Simulation summary

## β-Si$_3$N$_4$, defect pair of a substitutional C impurity at the N site and a substitutional C impurity at the Si site (C$_{N}$–C$_{Si}$), charge +2, C1 but nearly Cs symmetry, atom: the defect's C with the longer distance to its nearest N, with 1 N, 1 C and 1 Si as neighbours
r2SCAN results
on-site IFC along the stiffest principal axis (rest of the lattice fixed): 43.0 eV/Å²
on-site force constant along the intermediate principal axis (all other atoms fixed): 28.8 eV/Å²
minimum principal value of the onsite force-constant tensor Φ$_{ii}$ (all other atoms clamped): 10.6 eV/Å²

## alpha-quartz SiO$_2$ in #154, defect pair of a substitutional C impurity at the Si site and an interstitial H atom (C$_{Si}$–H$_{i}$), charge +1, C1 symmetry, atom: the defect's H, with 1 O as neighbours
r2SCAN results
on-site IFC along the stiffest principal axis (rest of the lattice fixed): 47.5 eV/Å²
on-site force constant along the intermediate principal axis (all other atoms fixed): 3.47 eV/Å²
minimum principal value of the onsite force-constant tensor Φ$_{ii}$ (all other atoms clamped): 0.73 eV/Å²
harmonic ZPE(H) − ZPE(D): 88 meV